DFT results

Compound; Symmetry; System; Theory; Remark; Result
rhombohedral Al2AsIn3N4; R3m; -; HSEsol; -; theoretical E_g 0.00 eV
orthorhombic B8CaMg; Pmn2_1; -; r²SCAN; doubtful: the gap is so narrow that the bands may be crossed or inverted; theoretical E_g 0.13 eV
monoclinic Al2MgS3Se; Cm; -; HSE06; -; K_0 44 GPa
cubic MoTaW2; F-43m; neutral tantalum vacancy, 32-atom cell, from the pure elements; r2SCAN+D3(BJ)+SOC; -; energy of formation 4.79 eV
SrCO3; Ama2; (110) surface, 10.7 Å film; LDA; doubtful: it includes the strain energy of another functional's geometry; surface energy σ 0.41 J/m^2
ZrTiTa2Sn2Te12; P1; -; HSE06; -; density of states N(E) averaged over approximately E_F ± 0.4 eV 0.334 states/eV per atom
Heusler AlCo2Nb; -; -; r²SCAN; doubtful; degree of spin polarisation around E_F 91.31 %
tetragonal Ga2Ni5Pt; I4/mmm; substitutional copper on the platinum site, 1 in 4; PBEsol; -; substitution energy 0.35 eV